Simulation summary

DFT-HSE06 gives a Ga vacancy near the interface of Al2O3 on GaN(0001) (6.1 Å into GaN from interface 1, Ga-face GaN (0001) / Al2O3, 4-fold N coordination) (remark: one site in one model; a metastable level; a broken-symmetry spin state; this method missed its lab check) a vertical level above valence band of GaN (charge +1 to 0) of 1.10 eV, a relaxation energy after the vertical transition (charge +1 to 0) of 0.38 eV, a vertical level above valence band of GaN (charge 0 to +1) of 0.35 eV, a relaxation energy after the vertical transition (charge 0 to +1) of 0.37 eV and a mass-weighted displacement ΔQ between the charge states (+1/0) of 1.6 amu^½ Å.
DFT-HSE06 gives a vacant N site near the interface of Si3N4 on both polar faces of GaN (1.4 Å into amorphous Si3N4 from interface 2 (N face, (000-1), of GaN), site bonded to 3 Si) (remark: one site in one model; a metastable level; not converged with the cell's size; this method missed its lab check; includes rebonding) a vertical level above valence band of GaN (charge 0 to -1) of 4.04 eV, a relaxation energy after the vertical transition (charge 0 to -1) of 1.83 eV, a vertical level above valence band of GaN (charge -1 to 0) of 0.84 eV, a relaxation energy after the vertical transition (charge -1 to 0) of 1.36 eV and a mass-weighted displacement ΔQ between the charge states (0/-1) of 7.0 amu^½ Å.
DFT-HSE06 gives V_N near the interface of coherently strained Al0.25Ga0.75N on GaN(0001) (GaN side of interface 1, the Ga-face (0001) of GaN facing Al0.25Ga0.75N, 1.6 Å in, 4 Ga neighbours) (remark: one site in one model; a metastable level; this method missed its lab check) a vertical level above valence band of GaN (charge +2 to +1) of 1.35 eV, a relaxation energy after the vertical transition (charge +2 to +1) of 0.94 eV, a vertical level above valence band of GaN (charge +1 to +2) of -0.24 eV, a relaxation energy after the vertical transition (charge +1 to +2) of 0.65 eV and a mass-weighted displacement ΔQ between the charge states (+2/+1) of 3.6 amu^½ Å.
DFT-HSE06 gives an unsaturated bond on a Ga atom bonded to three N atoms, close to the interface of SiO2 on GaN(1-100) (GaN side of interface 1, d = 0.6 Å) (remark: one site in one model; one charge is only metastable; this method failed its lab check on Si and SiC) a vertical level above valence band of GaN (charge -1 to 0) of 2.65 eV, a relaxation energy after the vertical transition (charge -1 to 0) of 1.09 eV and a mass-weighted displacement ΔQ between the charge states (0/-1) of 3.4 amu^½ Å.